Simulation summary

* low-cristobalite SiO<sub>2</sub>(101) carrying 4.9 single (Q³) SiOH groups per 100 Å², reaction O-Zr(NEtMe)3* + H2O + H2O → O-Zr(NEtMe)2(OH)* + HNEtMe + H2O (co-reactant's ligand exchange; following O-H* + Zr(NEtMe)4 → O-Zr(NEtMe)3* + HNEtMe; the grafted Zr is bonded to one O and one OH of the surface), A<sub>cell</sub> = 1.63 nm²: r2SCAN+rVV10 (remark: this method missed its lab check on barriers; a barrierless path may exist; other bonds change too) activation barrier (from the adsorbed state) 0.36 eV, transition-state energy (relative to the separated reactants) -1.01 eV, reverse barrier (from the adsorbed products) 1.11 eV, overall barrier (largest rise from any state to a later one, desorption included) 0.53 eV